{"compound": "an extra B atom in amorphous W2N", "system": "mean over cells, at the most stable site", "method": "r2SCAN", "remark": "a most stable site has a host atom moved to another place, and a lower one may have been missed; a learned potential made the glass", "distance from B to the nearest host atom [Å]": 2.17, "coordination number of B": 7}